DFT results

PBEsol0 run on Ba2TiSnO6 (No. 123), +1.8% shear strain between [001] and [110] finished: calculated band gap = 4.92 eV
WC run on BaNi2Zn3 (No. 63) finished: calculated band gap = 0.00 eV
evGW0@PBEsol run on wurtz-stannite Cu2CdSiSe4 finished: calculated band gap = 1.15 eV
HSE06 run on NiGa4 (P3121) finished: calculated band gap = 0.00 eV